Compound	Symmetry	Case	Theory	Result
Y3ScP4 (yttrium scandium phosphide)	R-3m	-	DFT (r2SCAN)	ρ_calc 4.13 g cm⁻³; ΔE vs. competing phases 16 meV per atom; atomization energy per atom 5.55 eV/atom; DOS at the Fermi level 0.08 per eV per atom
BiSc2Se5	R-3m	-	r²SCAN+rVV10	ρ_calc 5.54 g cm⁻³; ΔE vs. competing phases 132 meV per atom; atomization energy per atom 4.30 eV/atom; DOS at the Fermi level 0.31 per eV per atom
Ni3RuSb3 (nickel ruthenium antimonide)	C2/m	treated as non-magnetic	r²SCAN+rVV10	ρ_calc 9.45 g cm⁻³; atomization energy per atom 4.41 eV/atom; DOS at the Fermi level 0.526 per eV per atom
KTlBiF6 (potassium thallium bismuth fluoride)	Cmmm	-	DFT (r2SCAN)	ρ_calc 6.39 g cm⁻³; ΔE vs. competing phases 35 meV per atom; atomization energy per atom 3.67 eV/atom